Computed values

Task: estimate the GGA-PBEsol result for Li2NaS6Se3 (Imm2, orthorhombic) (remark: doubtful: the cell and its end members may not have kept one structure).
Answer: energy relative to the composition-weighted average of NaLi2Se9 and NaLi2S9 in their Imm2 forms 5.693 meV per atom

Task: estimate the PBEsol+D3(BJ) result for Li2NaS7Se2 (Imm2, orthorhombic) (remark: doubtful: it includes the strain energy of another functional's geometry).
Answer: energy relative to the composition-weighted average of NaLi2Se9 and NaLi2S9 in their Imm2 forms 7.822 meV per atom